[PBE+D3] Bi2Te [P-3m1], on the lattice of Bi2Se: density of states within about 0.4 eV of the Fermi level = 0.423 states/eV per atom
[r²SCAN] RuCo2NiSi8 [C2/m], +2% biaxial strain in the (100) plane, other dimensions held: density of states within about 0.4 eV of the Fermi level = 0.356 states/eV per atom, energy relative to the unstrained cell = 13.33 meV/atom, mean in-plane stress, positive in tension = 7.919 GPa